Calculated properties

With PBEsol, we obtain for ordered Sn0.5Ge0.25Si1.25C (Pm, No. 6) a formation energy of 0.6 eV/atom.

With LDA, we obtain for AlTaO4 (aluminium tantalate) (C2/m, No. 12) (remark: doubtful: it includes the strain energy of another functional's geometry) a formation energy of -3.3 eV/atom.

With r2SCAN, we obtain for Al6AsP2Sb3 (P31m, No. 157) a formation energy of -0.4 eV/atom.

Calculations on Sn2Ta2O7 (Fd-3m) with SevenNet-0 (machine-learned potential) yield a formation energy of -2.3 eV/atom.

With rVV10, we obtain for a 2D sheet of InSbSe3 (R3m, No. 160) (1L nanosheet) a formation energy of -0.3 eV/atom.

With SevenNet-0 (machine-learned potential), we obtain for rhombohedral bismuth triselenide (R-3m, No. 166) (remark: doubtful: it includes the strain energy of another functional's geometry) a formation energy of -0.4 eV/atom. In experiments on it, the formation enthalpy is -140 kJ/mol (tetradymite type, 273 K).

Calculations on a 2D sheet of ordered Mg0.5Cd0.5Cl2 (C2/m, No. 12) (1L nanosheet) with PBE+D3(BJ) yield a formation energy of -1.5 eV/atom.

With PBEsol, we obtain for ordered Mg0.5Zn0.5Al2Se4 (F-43m, No. 216) a formation energy of -0.9 eV/atom.